Within DFT (r2SCAN), SrMgIn3 [I-4m2] is found to have an average volume of strontium atoms by Bader partitioning of 22.2 Å^3, an average volume of magnesium atoms by Bader partitioning of 8.9 Å^3 and an average volume of indium atoms by Bader partitioning of 36.2 Å^3. tetragonal MgPd₂Pt₅ [I4/mmm] was studied in DFT (r2SCAN), where its electronic density of states N(EF) with SO coupling equals 0.91 per eV per atom. Within DFT (r2SCAN), orthorhombic YCoAl₄ [Cmcm] is found to have a density of states at the Fermi level of 0.33 per eV per atom. Within r2SCAN+rVV10, orthorhombic K₂LiCdBr₅ [Cmc2₁] is found to have a computed min. direct gap of 3.50 eV. monoclinic BaLaAlS₄ [P2₁/m] was studied in r2SCAN+rVV10, where its hole mass along the b-axis equals 0.28 m0, its mh* (7° from a) equals 3.0 m0 and its hole effective mass at 7 degrees from the direction perpendicular to the ab plane equals 9.6 m0. Within r2SCAN+rVV10, rhombohedral Pt₂AsTe [R3m] is found to have a 5s orbital population per Te atom (occupied states) of 1.9, a mean energy of the filled tellurium 5s states measured from the Fermi level of -11.78 eV, a 5p orbital population per Te atom (occupied states) of 4.0 and a mean energy of the filled tellurium 5p states measured from the Fermi level of -3.76 eV. tetragonal Hf₂ZrPt₄Sb₄ [I4̄2m] was studied in DFT (r2SCAN), where its computed min. direct gap equals 1.51 eV and its computed electronic band gap Eg with SOC included equals 1.12 eV. monoclinic La₆BiSe₃S₂ [C2/m] was studied in r2SCAN+rVV10, where its CIELAB lightness L* equals 54, its a* equals -10, its CIELAB b* equals -2 and its C* (CIELAB color) equals 10.